Simulation summary

Formula; Space group; System; Theory; Remark; Result
an extra In atom in amorphous Hf41Si11N48; -; relaxed from the largest voids, mean over sites; DFT-r2SCAN; a learned potential made the glass; "net atomic charge of In from Bader analysis, saddle point of the easiest hop -0.24 e; Bader atomic volume of In at the saddle point of the lowest-barrier jump 25.8 Å^3; atomic magnetic moment of In at the saddle of the minimum-barrier hop 0 μB; minimum In–neighbour separation at the saddle point of the most facile hop 2.35 angstrom"
cubic TiC; Fm-3m; In_{i} migration; DFT-r2SCAN; -; "net Bader charge of the In atom in the transition state 0.78 e; m_In at the TS 0 μB; defect relaxation volume in the saddle-point configuration 29.9 Å^3; d_min(In-C) at the TS 1.95 angstrom; d_min(In-Ti) at the TS 2.24 angstrom"
In2O3(111) (bixbyite, fluorinated, bridging F at 3.4 nm⁻²); -; "surface In atom (bonded to 5 O, and to O of the adsorbate; 1.5 Å below the adsorbate-free surface's top heavy atom) beside reacted acetylacetone (enol) (split into C5H7O2 (on In) and H (on O)), surface coverage 0.56 nm⁻²"; r2SCAN on r2SCAN+rVV10 geometries; other products may be lower; "ground-state Bader charge of In 1.97 e; In Bader charge (core-hole state, incl. hole charge) 2.39 e"
hydroxylated wurtzite ZnO(0001) with a bridging OH density of 5.6 × 10¹⁴ cm⁻²; -; "In atom (in C6H15InN; bonded to 2 C, and to 2 O of the surface) of the adsorbed product of the step O-H* + InMe2(dmp) → O-InMe(dmp)* + CH4 (dmp = 3-dimethylaminopropyl), surface coverage 0.92 nm⁻²"; r2SCAN on r2SCAN+rVV10 geometries; "the slab has an unscreened polarization field; the product may have lower forms"; "ground-state Bader charge of In 1.42 e; In Bader charge (core-hole state, incl. hole charge) 1.80 e; change in adsorbate Bader electron population from the ground state to the core-hole state (overestimates electron transfer) 0.25"
cubic AlSc; Pm-3m; In-on-Sc substitution; DFT-r2SCAN; -; "In Bader charge -0.56 e; magnetic moment on the In atom 0 μB; V_rel 2.1 Å^3; d_min(In-Al) 3.01 angstrom; d_min(In-Sc) 3.24 angstrom"
TiB2; P6/mmm; In migration by the interstitial mechanism; DFT-r2SCAN; -; "net atomic charge of In from Bader analysis, lowest-energy state -0.39 e; local magnetic moment on In in the most stable configuration 0 μB; ground-state relaxation volume 28.1 Å^3; shortest In-B distance in the lowest-energy state 2.05 angstrom; shortest In-Ti distance in the lowest-energy state 2.52 angstrom"
interstitial In in amorphous LaAlO3; -; in the +2 charge state, mean over the most stable site of each cell; DFT-r2SCAN; a learned potential made the glass; "net Bader charge of In 1.32 e; total magnetisation 1 μB"
zinc-blende InP; F-43m; P on In's site next to Se on P's site, charge +1, atom: In with 3 P at 2.52 to 2.55 Å and 1 Se at 2.62 Å, 2.6 Å from the defect; DFT-r2SCAN; -; "ground-state Bader charge of In 0.86 e; shift in the QTAIM atomic charge of In from its value in the defect-free crystal 0.04 e"
interstitial In in amorphous Ti38B25N37; -; inserted into the largest voids, then relaxed, average over sites; DFT-r2SCAN; a learned potential made the glass; "Bader charge of In at its equilibrium site 0.58 e; V_B(In), relaxed site 17.8 Å^3; atomic magnetic moment of In at a local energy minimum 0 μB; nearest-neighbour distance from In at its equilibrium position 2.25 angstrom"
cubic AlRu; Pm-3m; vacancy-mediated migration of In, substituting for Ru, as a complex with a vacant Ru site; DFT-r2SCAN; -; "net atomic charge of In from Bader analysis, lowest-energy state -0.34 e; local magnetic moment on In in the most stable configuration 0 μB; ground-state relaxation volume 7.1 Å^3; shortest In-Al distance in the lowest-energy state 2.75 angstrom; shortest In-Ru distance in the lowest-energy state 2.87 angstrom"
beta-Ga2O3; C2/m; Al on Ga's site next to In on Ga's site, charge 0, on the Ga site with 6 O at 1.94 to 2.07 Å, atom: In with 6 O at 2.07 to 2.21 Å, part of the defect; DFT-r2SCAN; -; ground-state Bader charge of In 1.97 e
cubic CoSi2; Fm-3m; In_{i} migration; DFT-r2SCAN; -; "net Bader charge of the In atom in the transition state 0.34 e; m_In at the TS 0 μB; defect relaxation volume in the saddle-point configuration 26.2 Å^3; d_min(In-Si) at the TS 2.53 angstrom; d_min(In-Co) at the TS 2.63 angstrom"